Computed values

compound & symmetry & system & method & result \\
\hline
monoclinic ordered Cd$_{0.25}$Hg$_{0.75}$O & Pm, no. 6 & - & HSE06+D3(BJ) & median energy of optical transitions 6.120 eV \\
VMn2As & Fm-3m & - & PBEsol & frequency of the lowest Γ-point optical mode (negative values denote imaginary frequencies) 191.1 cm^-1 \\
monoclinic CsH$_2$N & P2$_1$/m, no. 11 & - & r2SCAN & mean atomic volume 18 Å³/atom \\
cubic FePd$_7$ & Fm$\bar{3}$m, no. 225 & neutral antisite Pd on the Fe sublattice, 32-atom host supercell & r2SCAN & mean outward relaxation of the nearest neighbours around the defect 0.047 angstrom; maximum host-atom displacement 0.047 angstrom \\
orthorhombic CuZn$_2$Al & Pmmn, no. 59 & - & MACE-MPA-0 (machine-learned potential) & mean atomic volume 14 Å³/atom \\
Pb4Cd2Se5Te & P-3m1 & neutral Pb vacancy (site 2 of 2), 36-atom cell & r2SCAN+rVV10 & computed width of the largest electronic gap close to E$_F$ 0.670 eV; computed occupied-unoccupied gap 0.000 eV \\
tetragonal Ti$_4$PdAu & P4/mmm, no. 123 & - & HISS & mean atomic volume 16 Å³/atom \\
orthorhombic ordered Cd$_{0.4}$Zn$_{0.6}$S$_{0.8}$Se$_{0.2}$ & Imm2, no. 44 & - & MACE-MPA-0+D3(BJ) (machine-learned potential) & arithmetic mean of the Voigt and Reuss shear moduli 21.83 GPa; modulus of elasticity (Hill average) 59.04 GPa; VRH Poisson's ratio 0.353; isotropic aggregate V$_P$ 4.522 km s⁻¹; isotropic aggregate V$_S$ 2.158 km s⁻¹; elastic Debye temperature θ$_D$ 256.9 K \\